Simulation summary

| crystal | space group | system | theory | remark | surface energy γ [J/m²] |
|---|---|---|---|---|---|
| tetragonal BaCaPt(100) surface | No. 129 | film thickness 4.7 Å | optPBE-vdW | doubtful: it includes the strain energy of another functional's geometry | 0.37 |
| tetragonal CuIr₂Ta(100) surface | No. 139 | film thickness 5.9 Å | r²SCAN+SOC | doubtful: it includes the strain energy of another functional's geometry | 3.04 |